DFT results

| Formula | Symmetry | Case | Theory | Remark | Result |
|---|---|---|---|---|---|
| AuLuGe | P6_3mc | uniaxial [0001] strain of +0.5% | MACE-MPA-0 (machine-learned potential) | - | strain energy per atom 0.107 meV atom⁻¹; axial stress under uniaxial loading (tensile positive) 0.349 GPa |
| kesterite Cu2ZnSnSe4 | I-4 | -4.5% uniaxial strain along [001] | PET-OMAD-S (machine-learned potential) | - | strain energy per atom 5.151 meV atom⁻¹; axial stress under uniaxial loading (tensile positive) -1.501 GPa |
| GeSi2O6 | C2 | [010], [100] shear strain component = +4.5% | PBE+D3(BJ) | - | strain energy per atom 2.297 meV atom⁻¹; shear component of the stress tensor 1.239 GPa |
| PtKCsF6 | F-43m | uniaxial [111] strain of +2% | PET-MAD-S 1.6 (machine-learned potential) | - | strain energy per atom 0.445 meV atom⁻¹; axial stress under uniaxial loading (tensile positive) 0.372 GPa |
| Pt2Mo-type Ni2V | Immm | ε_biax = -0.75% in the (010) plane | MEAM (force field) | doubtful: it relaxed to a cell whose proportions differ from the given one's by over 8% | strain energy per atom 2.223 meV atom⁻¹; average of the two in-plane principal stresses (tension taken as positive) -3.973 GPa |
| BaCa2PbO | P4/mmm | -0.5% biaxial strain in the (100) plane | SevenNet-0 (machine-learned potential) | - | strain energy per atom 0.249 meV atom⁻¹; average of the two in-plane principal stresses (tension taken as positive) -0.291 GPa |
| 2H-Ge | - | ε_biax = -3% in the (0001) plane | PBE | - | strain energy per atom 22.37 meV atom⁻¹; average of the two in-plane principal stresses (tension taken as positive) -5.261 GPa |
| Ba2ZrTiO6 | Fm-3m | +1% uniaxial strain along [001] | PET-MAD-S 1.6 (machine-learned potential) | - | strain energy per atom 1.113 meV atom⁻¹; axial stress under uniaxial loading (tensile positive) 2.540 GPa |